compound	space group	functional	ΔEf [eV/atom]
cubic perovskite rubidium calcium fluoride	-	r²SCAN	-3.72
MoN₄Zn₃	I4̄2m, no. 121	HSE	-0.21
CoPZr₄	P4/mcc, no. 124	r²SCAN	-0.62
Ag₁₅Al₁₆RhS₈Se₂₄	P1, no. 1	r²SCANh	-0.81